Calculated properties

r2SCAN gives a (10-10) film of Sc3RhCu2 (about 8 Å thick ({211} on the underlying cubic axes), with Ag for the outermost Cu) a work function of 3.49 eV.